Calculated properties

Within transition-state theory on optB88-vdW//r²SCAN+rVV10 (no better than guessing on published processes), the initial uptake of bis(cyclopentadienyl)dihydridomolybdenum with no inhibitor on bare TiN(100) vs. amorphous SiO₂ (4.1 OH nm⁻²) (10 Pa precursor partial pressure) (remark: r2SCAN+rVV10 missed its lab check on sticking probabilities; first steps on ideal surfaces, not a film's selectivity; one patch of a glass that a learned potential made; the limits are for a further step that takes 1 s or no time; the slab has a lower form; this approach missed its lab check on selectivity; uptake on SiO2 may be too high; uptake on TiN(100) may be too high) is found to have a lower limit of lg(r_TiN(100)/r_SiO₂) at 150 °C of 0.0, a lower limit of lg(r_TiN(100)/r_SiO₂) at 250 °C of 1.1, an upper bound of the log10 uptake-rate ratio of TiN(100) to SiO₂ at 150 °C of 2.9 and an upper bound of the log10 uptake-rate ratio of TiN(100) to SiO₂ at 250 °C of 3.2.